monoclinic hafnia, Tc-for-Hf substitution, charge 0, spin 3/2, about C1 symmetry, nucleus: Hf with 7 O at 2.05 to 2.27 Å, 3.35 Å from the atom with the most spin / PBEsol on HSE06 geometries (remark: hardly checked against measurements for such a metal; the isotropic part lacks core polarization) / ¹⁷⁷Hf isotropic hyperfine parameter a_iso 7.90 MHz / axial part (A∥ − A_iso)/2 of the ¹⁷⁷Hf hyperfine tensor 0.42 MHz